Formula	Symmetry	System	Theory	Remark	Result
MgLaScO4	I4mm	-	HSE06	-	calculated band gap 4.22 eV
monoclinic ordered Hg$_{0.25}$Mg$_{0.75}$S	Pm, #6	at p = 4.5 GPa	PBEsol	without LO-TO splitting	maximum zone-center phonon frequency (no LO-TO splitting) 389 cm⁻¹